First-principles data

We ran rSCAN on Zn2ScSn [P4/mmm] and found that its density of states N(E) averaged over approximately EF ± 0.2 eV is 0.276 states/eV per atom and its mean magnitude of the group velocity on the Fermi surface is 8.696 10⁵ m/s.

We ran DFT (PBEsol) on SnZnNa2STe3 [Cm, #8] and found that its density of states N(E) averaged over approximately EF ± 0.2 eV is 0.084 states/eV per atom.